DFT results

Q: What does DFT (r2SCAN) give for Ta solute atom at the [001] symmetric tilt Σ5 (210) grain boundary in face-centred cubic Ir (Ir substitutional site, 1.8 Å off the boundary plane, 1 solute/0.83 nm²) (remark: this method missed its lab check)?
A: The impurity segregation energy with respect to the substitutional position in bulk Ir (negative = attractive) is -0.06 eV.